Formula, Case, Theory, Remark, Result
solution-phase reaction Cl2 + SiH2(GeH3)2 → SiH2Cl(GeH3) + GeH3Cl (solvent: water), "non-ionized species at 1 mol·L⁻¹ in pure water, solvent not modeled explicitly", ωB97M-V/C-PCM//B3LYP-D4, checked against only a few measurements, change in Gibbs energy on reaction at 25 °C -320.5 kJ mol⁻¹
solution-phase reaction HF + SiH3(NH2) → SiH2F(NH2) + H2 (solvent: water), "non-ionized species at 1 mol·L⁻¹ in pure water, solvent not modeled explicitly", ωB97M-V/SMD//B3LYP-D4, checked against only a few measurements; the continuum hydrates HF too weakly, change in Gibbs energy on reaction at 25 °C -121.5 kJ mol⁻¹; change in electronic energy on reaction -119.0 kJ mol⁻¹
the aqueous reaction HOCl + Ge(OH)3(GeH3) → HCl + Ge(OH)3(OGeH3), "undissociated molecules at 1 mol/L in pure water, no explicit solvent", ωB97M-V/SMD//B3LYP-D4, checked against only a few measurements, change in Gibbs energy on reaction at 25 °C -279.2 kJ mol⁻¹; change in electronic energy on reaction -283.5 kJ mol⁻¹